Calculated properties

Crystal	System	Functional	Remark	Isotropic part of the 11B hyperfine tensor at the atom with the largest spin, charge state -1 [MHz]
Si dangling bond (backed by three C) with B in place of the Si near the interface of SiO2 on the polar faces of 4H-SiC (model 3)	at a depth of 0.7 Å in 4H-SiC, measured from interface 1 between its Si face (0001) and SiO2	HSE06	one site in one model; this method missed its lab check	38.3